Simulation summary

| Crystal | Symmetry | Case | Functional | Result |
|---|---|---|---|---|
| HfS₃ (hafnium trisulphide) | P2₁/m | In replacing S (site 1 of 3), 4.17% In doping | r2SCAN+rVV10 | lattice constant a 5.057 Å; lattice constant b 3.577 Å; lattice constant c 9.300 Å; mean distance from the doped site to its nearest neighbour 2.666 Å; change in volume per atom 2.619 % |
| GaZn₈Ag₂ (100) | C2/m | 13.4 Å thick | HSE06 | work function 4.06 eV |